With DD-PBE0 on HSE06 geometries, we obtain for N_O in corundum (aluminum oxide) (charge +2, spin 1/2, about C1 symmetry, nucleus: Al with 6 O at 1.84 to 2.04 Å, 2.88 Å from the atom with the most spin) (remark: the isotropic part lacks core polarization) a ²⁷Al isotropic hyperfine coupling constant of 12.9 MHz and a ²⁷Al anisotropic hyperfine constant b (A∥ = a + 2b) of 2.04 MHz. Calculations on C on N's site in wurtzite AlN [P63mc] (charge 0, spin 1/2, about Cs symmetry, nucleus: Al with 3 N at 1.87 to 1.92 Å and 1 C at 1.95 Å, 1.95 Å from the atom with the most spin, mean of 2 alike) with PBEsol on HSE06 geometries (remark: the isotropic part lacks core polarization) yield a ²⁷Al isotropic hyperfine coupling constant of -6.38 MHz and a ²⁷Al anisotropic hyperfine constant b (A∥ = a + 2b) of 4.80 MHz. With PBEsol on HSE06 geometries, we obtain for Al on Si's site next to As on Si's site in α-quartz SiO2 [P3221] (charge +1, spin 1/2, about C1 symmetry, nucleus: Al with 4 O at 1.68 to 1.81 Å, part of the defect, 1.81 Å from the atom with the most spin) (remark: HSE06, which gave the structure, may spread the hole too far; the isotropic part lacks core polarization) a ²⁷Al isotropic hyperfine coupling constant of -21.2 MHz and a ²⁷Al anisotropic hyperfine constant b (A∥ = a + 2b) of 0.37 MHz. With HSE, we obtain for Al_Sn in rutile stannic oxide [P4_2/mnm] (charge +1, spin 1, about C1 symmetry, nucleus: Al with 6 O at 1.84 to 2.10 Å, part of the defect, 2.09 Å from the atom with the most spin) (remark: the isotropic part lacks core polarization) a ²⁷Al isotropic hyperfine coupling constant of -12.7 MHz and a ²⁷Al anisotropic hyperfine constant b (A∥ = a + 2b) of -0.47 MHz.